compound	symmetry	system	method	result
Zn₂SeS	P3m1, #156	electron transport	HSE06 + spin-orbit coupling	S (600 K, doping 1e+18 cm⁻³) -364 uV/K; S (600 K, doping 1e+19 cm⁻³) -178 uV/K; S (600 K, doping 1e+20 cm⁻³) -55 uV/K
K₃Cu₃P₂	R3̄m, #166	-	r2SCAN	static relative permittivity 10.9
CeHf₃O₈	P1̄, #2	-	HSE06	ε∞ 4.58; refraction index 2.14; Δn 0.060; sub-gap reflectivity R 0.132; electronic dipole polarizability 19.0 Å³ per formula unit
PdAuF6	P-1	-	r2SCAN+rVV10	heat of formation -1.28 eV/atom